Calculated properties

We ran ωB97X-D3(BJ) on the gas-phase silylation HfF4 + Si2Cl6 → Hf(SiCl3)F3 + SiCl3F (remark: an atom bridges the metal and another atom in the product) and found that its d(Hf–Si) of the new bond in the first product is 2.67 Å, its MBO(Hf–Si) for the new bond in the first product is 0.72 and its net atomic charge of Hf in the first product by Hirshfeld partitioning is 0.81 e.